Calculated properties

crystal & space group & case & theory & remark & result \\
\hline
MgZnSe2 & R-3m & Br substituting for Se, 1 in 26 & PET-OMat-S+D3(BJ) (machine-learned potential) & - & substitution energy -0.71 eV \\
scandium monogermanide(010) surface & Cmcm, no. 63 & film 15.2 angstroms in thickness & DFT-PBE & - & surface energy 0.99 J/m2 \\
WGeSi(001) surface & Cmcm, no. 63 & film 9.2 angstroms in thickness & DFT-r2SCAN & - & work function 4.39 eV \\
RbNaTiO$_{3}$ & C2/c, no. 15 & - & DFT (LDA) & doubtful: it includes the strain energy of another functional's geometry & energy of formation -2.71 eV/atom \\